DFT results

With vdW-DF, we obtain for Si3N4 in P6_3/m (P = 20 GPa, starting from P63) (remark: doubtful: it includes the strain energy of another functional's geometry) a ΔH relative to I-43d of 13.89 meV per atom.